Calculated properties

The reaction Hf-O + CH3OH → Hf-OCH3 + H-O of one molecule with one Hf-O bond in amorphous HfSiO4 network (at one 2.02 Å bond picked as typical, with the attacked Hf bonded to 6 O, and the leaving O to 3 Hf at angles of 113° and 147° to the bond) was studied in transition-state theory on r2SCAN+rVV10 (remark: not checked against measurements; a learned potential made the glass; other bonds change too; may be several orders of magnitude too high; the search is unsure in glasses with a metal; the attacked bond doesn't fully break; no tunnelling or back reaction), where its log10(r/s⁻¹) for the per-bond rate r at 25 °C and an equilibrium gas pressure of 1 bar equals -11.9.
The reaction Al-O + H2O → Al-OH + H-O of one molecule with one Al-O bond in amorphous LaAlO3 network (at one 1.73 Å bond picked as typical, with the attacked Al bonded to 4 O, and the leaving O to 2 Al and 2 La at angles of 84°, 118° and 131° to the bond) was studied in transition-state theory on r2SCAN+rVV10 (remark: not checked against measurements; a learned potential made the glass; other bonds change too; may be several orders of magnitude too high; the search is unsure in glasses with a metal; the attacked bond doesn't fully break; no tunnelling or back reaction), where its log10(r/s⁻¹) for the per-bond rate r at 25 °C and an equilibrium gas pressure of 1 bar equals -13.6.
The reaction Ge-Se + HF → Ge-F + H-Se of one molecule with one Ge-Se bond in amorphous GeSe2 network (at one 2.41 Å bond picked as typical, with the attacked Ge bonded to 4 Se, and the leaving Se to 2 Ge at an angle of 103° to the bond) was studied in transition-state theory on r2SCAN+rVV10 (remark: not checked against measurements; a learned potential made the glass; may be several orders of magnitude too high; rough, as the saddle's unstable mode wasn't resolved; includes a lasting rearrangement of the glass; a higher saddle may lie on the way; no tunnelling or back reaction), where its log10(r/s⁻¹) for the per-bond rate r at 25 °C and an equilibrium gas pressure of 1 bar equals -10.3.